Calculated properties

baddeleyite-type hafnia, missing oxygen atom paired with zirconium incorporated on the hafnium sublattice, O sublattice position coordinated by 4 Hf atoms, mean separation 2.20 Å, total spin magnetization 1 μB (charge state +1), 0 μB (charge state 0), metastable state of the +1 defect by HSE06 hybrid DFT (remark: such values missed their lab check) → Franck–Condon relaxation energy in charge state +1 after a vertical transition from charge state 0 0.97 eV, S_HR in charge state +1, from the geometry of charge state 0 29, effective phonon energy at charge +1, +1/0 configuration coordinate 27 meV, Franck–Condon relaxation energy in charge state 0 after a vertical transition from charge state +1 0.97 eV, S_HR in charge state 0, from the geometry of charge state +1 28, effective phonon energy at charge 0, +1/0 configuration coordinate 28 meV
diamond cubic Si in Fd-3m, interstitial Be, net spin 1 μB at charge +1 and 0 μB at charge 0, in a metastable form at charge 0 by HSE06 hybrid DFT (remark: such values missed their lab check) → Franck–Condon relaxation energy in charge state +1 after a vertical transition from charge state 0 0.05 eV, S_HR in charge state +1, from the geometry of charge state 0 1.9, effective phonon energy at charge +1, +1/0 configuration coordinate 26 meV, Franck–Condon relaxation energy in charge state 0 after a vertical transition from charge state +1 0.04 eV, S_HR in charge state 0, from the geometry of charge state +1 1.8, effective phonon energy at charge 0, +1/0 configuration coordinate 24 meV